Calculated properties

| crystal | symmetry | system | method | remark | result |
|---|---|---|---|---|---|
| GaN(10-10), with one OH on each top Ga and one H on each top N, after adsorbing 6.1 HCl per nm² | - | reaction HCl(g) → HCl(surface, split or whole), 0.99 nm² cell | RPBE//r2SCAN+rVV10 | not checked against measurements; a rebuilt layer, which a real surface needn't reach | ΔEr averaged over coverage from 0 to this value -0.63 eV; average reaction energy from 4.1 per nm² to this coverage -0.54 eV |
| decomposition of surface-bound CH3CCHC to surface-bound CH2CCHC and hydrogen adatom on Ir(100) | - | - | r2SCAN+rVV10//rev-vdW-DF2 | not checked against measurements | energy of reaction with all species adsorbed separately -0.27 eV |
| Si(100)-(2×1), with one H on each dimer atom | - | band of the N-C stretch of CH2 bonded to C and N (mixed with the C-C stretch of CH3 bonded to C; the lower in wavenumber of 2 such; one mode per cell) at the reacting site after the step Si-H* + Hf(NEtMe)4 → Si-Hf(NEtMe)3* + HNEtMe, 1.2 nm² cell | r2SCAN+rVV10 | the product may have lower forms | wave number (harmonic) 876 cm⁻¹; ω_harm (D in place of H) 735 cm⁻¹ |
| heavily carbon-doped BP (F-43m, 1.3×10²¹ dopant atoms/cm³ on 3.12% of the boron sites) | - | periodic neutral impurities, r2SCAN lattice of the undoped host, spin-orbit coupling neglected | r2SCAN | not checked against measurements | change in energy on doping of the lowest level arising from the conduction band edge splitting -0.154 eV; unfolding weight of the lowest-energy CBM sublevel 79 %; ΔEC on doping, 2nd-lowest sublevel of the split edge 0.042 eV; spectral weight carried by the second-lowest level arising from the conduction-band-edge splitting 15 % |
| HfO2 (polar orthorhombic Pca2₁) doped with Y on 12.5% of the cation sublattice and charge-balanced by vacancies on 3.12% of O sites | - | coherently strained (001) film, -2% biaxial, disorder represented by one Hf28Y4O62 quasirandom cell, single ferroelectric domain, 1-axis long, 3-axis parallel to the fluorite-referenced polarization | LDA | not checked against measurements | effective thin-film piezoelectric coefficient d33,f (substrate-clamped, along the surface normal) -0.94 pm/V |
| a-InGaO (In:Ga = 1:2) | - | O atom (of a hydroxyl; neighbours Ga at 1.86 Å (which has 4 O), Ga at 1.90 Å (4 O); H at 0.999 Å; 1.0 Å from the defect) at interstitial H (charge -1; as a hydroxyl; nearest metals Ga at 2.4 Å, Ga at 2.5 Å, Ga at 2.5 Å, In at 2.9 Å and Ga at 3.2 Å) | r2SCAN ΔSCF | a learned potential made the glass; metals trap two of the electrons, and in HSE06 such forms are almost never as stable as charge +1; without the cell's charged background, about 0.2 eV higher per unit of positive charge | O 1s core-level binding energy shift relative to the O average in the defect-free film 0.75 eV |
| gaseous TiCl4(PH3) | - | name: tetrachloro(phosphine)titanium | binary-encounter-Bethe (BEB) theory on G0W0 levels//ωB97X-D3(BJ) | not checked against measurements | total electron-impact ionization cross section Q_ion(100 eV) 21.2 Å²; total electron-impact ionization cross section Q_ion(200 eV) 16.3 Å²; total electron-impact ionization cross section Q_ion(500 eV) 9.32 Å²; total electron-impact ionization cross section Q_ion(1000 eV) 5.59 Å² |
| monoclinic HfO2 | P21/c | Ca on Hf's site next to a vacancy of O, charge +1, spin 1/2, on the O site with 3 Hf at a mean 2.08 Å, about C1 symmetry | r2SCAN on HSE06 geometries | this charge is never the stable one | total calcium spin population 0.00 electrons; total hafnium spin population -0.03 electrons; total oxygen spin population 1.03 electrons |
| F on O's site in amorphous InGaZnO4 | - | at an O site originally bonded to Ga at 1.83 Å, Ga at 1.85 Å, Zn at 1.96 Å | DD-PBE0 | a learned potential made the glass; not checked against measurements; one site in one model; includes a lasting rearrangement of the glass | Fermi level, counted upwards from the conduction band minimum, at which the ion takes two electrons and parts into a neutral O vacancy and a distant ion (charge +1) -0.09 eV |
| the reaction cyclo[CH2CH2CH2CH2CH2CH2]* → cyclo[CH2CH2CH2CH2CH2CH]* + H* on Pt(111) | - | - | RPBE//rev-vdW-DF2 | not checked against measurements | energy of reaction with all species adsorbed separately 0.27 eV |
| reaction ZrCpCl2* → ZrCpCl* + Cl* on Al-terminated D023-ZrAl3(110) | - | - | RPBE//rev-vdW-DF2 | - | Ea from the adsorbed reactant 0.36 eV |
| a-SiC:H with 42 at.% H (modeled as Si40C44H60) | - | reaction Si-C + H2S → Si-SH + H-C of one molecule with one Si-C bond, site: one bond selected for low TS energy, length: 1.9 Å, attacked Si neighbours: 4 C, leaving C neighbours: 4 Si, angles to the bond at C: 84°, 104°, 136° | transition-state theory on r2SCAN+rVV10 | not checked against measurements; the glass is a bond-switching model; may be several orders of magnitude too high; rough, as the saddle's unstable mode wasn't resolved; no tunnelling or back reaction | intrinsic rate constant at 25 °C with the molecule in place at the bond (log10 of the value in s⁻¹) -10.4; log10 of the rate in s⁻¹, normalized per bond, at the equilibrium gas loading for 1 bar and 25 °C -20.1 |
| stibnite Sb2S3 | Pnma | Sn on S's site, on the 4c site with 3 Sb neighbours at a mean 2.75 Å | DD-RSH-CAM | a further charge may be stable | lowest stable charge state -2 e |
| CH3OH(ads) → CH3O(ads) + H(ads) on HfSi(210) (Si termination, b < c < a setting) | - | - | rev-vdW-DF2 | not checked against measurements | energy of reaction with all species adsorbed separately -0.62 eV |
| cubic yttrium sesquioxide | - | Fe_Y, 6-fold O-coordinated Y site, mean distance 2.28 Å, total magnetic moment 5 μB for q = 0 and 4 μB for q = -1 | HISS + one-dimensional multiphonon theory with HSE06 coupling | such values missed their lab check badly, and real capture can be far faster | direct non-radiative multiphonon capture cross-section for electrons at 300 K, defect initially in charge state 0 1.6e-19 cm² |
| a-InZnO (In:Zn = 5:1) | - | In atom (bonded to 5 O; 3.41 Å from the defect) at interstitial H (charge -1; as H on metal; nearest metals Zn at 1.8 Å, In at 2.0 Å, In at 3.3 Å, In at 3.3 Å and In at 3.4 Å) | HSE06 on r2SCAN geometries | such values missed their lab check, which had only other elements; a learned potential made the glass; usually not the lowest form at this charge | ¹¹⁵In quadrupole coupling C_Q (eQV_zz/h) 236 MHz |
| GaAs | F-43m | perfect screw dislocation, Burgers vector 1/2⟨110⟩, line along ⟨110⟩, lowest core structure found, dipole array with cores 20 Å apart | HSE06 on r2SCAN geometries | not checked against measurements; a split core, whose energy depends on the cell; the lowest core is split in two, so its energy depends on the cell | dislocation line energy (core + elastic) 0.754 eV/Å |
| a-In–Ga–Zn–O with cation ratio In:Ga:Zn = 3:1:1 | - | Zn atom (with a share of the trapped electrons; neighbours O at 1.96, 1.97 and 2.18 Å; nearest metal Zn at 2.51 Å; 1.55 Å from the defect) at an O vacancy with one H 2.1 Å away (charge -1; as H on metal; the missing O was bonded to 1 In and 3 Zn; the metals nearest to the vacant site are Zn at 1.6 Å, Zn at 1.9 Å, In at 2.0 Å, Zn at 2.7 Å and Zn at 3.3 Å) | r2SCAN ΔSCF | not checked against measurements; a learned potential made the glass; it may ionize in a larger cell; metals trap two of the electrons, and in HSE06 such forms are almost never as stable as charge +1; without the cell's charged background, about 0.2 eV higher per unit of positive charge | Zn 2p core-level binding energy shift relative to the Zn average in the defect-free film 0.01 eV |
| hafnium diboride | P6/mmm | Os_B | RPBE on r2SCAN geometries | not checked against measurements; may not be converged with the cell's size | dissolution energy of Os with elemental bulk Os and B as reference states 6.58 eV |
| trimolybdenum silicide | Pm-3n | vacancy-mediated chromium diffusion, substituting for Mo, as a complex with a vacant Mo site | RPBE on r2SCAN geometries | not checked against measurements | solute–vacancy binding energy (positive = attractive) 0.01 eV |
| ordered Mg0.5Zn0.5O | Pmc2_1 | Sc_Zn, ordered alloy | HSE06 | a further charge may be stable; this method missed its lab check | highest stable charge state 1 e; lowest stable charge state 0.00 e |
| α-cristobalite SiO2(101) surface with 4.9 single silanol groups per nm² | - | band of the rock of CH2 bonded to C and Si (mixed with the antisymmetric Si-O stretch of O bonded to C and Si; one mode per cell) at the reacting site after the step O-H* + Si(nPr)(OMe)3 → O-Si(nPr)(OMe)2* + MeOH, 1.6 nm² supercell | PBEsol | not checked against measurements; the product may have lower forms; less sure, as it couples to atoms that were held | per-cell infrared absorption intensity for light polarized normal to the surface 0.3 km/mol |
| the aqueous cleavage of the Sn-O bond of Sn(OH)F2-OSn(OH)3 (a cluster model of SnO2) by F⁻ | - | 3 further explicit waters, etchant at 1 mol/L, an alternative to the lowest path found, a path on which the metal first binds the new group | LC-ωPBE-D3(BJ)/SMD//B3LYP-D4 | this method missed its lab check; the metal has fewer neighbors than in many solids, so may react far more easily than its film; the metal may hold too few waters; ωB97M-V's barriers on metals are below measured ones; forms with a further bridge, which can be much lower, were left out | Gibbs free energy barrier at 25 °C (largest rise from the reactants or any preceding minimum) 71.1 kJ mol⁻¹ |
| uncovered (111) face of rhodium | - | band of the antisymmetric C-H stretch of CH3 bonded to two Rh (one mode per cell) at the reacting site after the step OMe* → O* + CH3* (earlier: OMe is adsorbed alone), 1.0 nm² supercell | rev-vdW-DF2 | such values missed their lab check in r2SCAN+rVV10; the product may have lower forms | wave number (harmonic) 3007 cm⁻¹ |